methylated amorphous SiO2 (a model of SiOCH), with 2.8 Si-CH3 and 1.4 OH per nm², reaction O-H* + Hf(MeCp)2Me2 → O-Hf(MeCp)2Me* + CH4 (Hf(MeCp)2Me2 = dimethylbis(methylcyclopentadienyl)hafnium), 1.45 nm² cell, gas at 10 Pa
functional: transition-state theory on HSE06-D3(BJ)//r2SCAN+rVV10
remark: r2SCAN+rVV10 missed its lab check on sticking probabilities; one patch of a glass that a learned potential made; the slab may have a lower form
log10 of the net rate per site in s⁻¹, ignoring competing reactions (150 °C): 2.6
log10 of the net rate per site in s⁻¹, ignoring competing reactions (250 °C): 1.6
log10 of the net rate per site in s⁻¹, ignoring competing reactions (350 °C): 0.9
log10 of the net rate per site in s⁻¹, ignoring competing reactions (450 °C): 0.5